Compound	Symmetry	System	Method	Remark	Result
gas-phase dissociation Mg(NH2)(OiPr)⁻ → Mg(OiPr)⁻ + NH2	-	-	ωB97M-V//ωB97X-D3(BJ)	not checked against measurements	dissociation energy (T = 0 K) 2.53 eV
MgO	Fm-3m	interstitial H	r2SCAN with HSE06 band edges	the host's gap may be too narrow	trap level Et − Ev (+/-) 4.82 eV; trap depth Ec − Et (+/-) 1.71 eV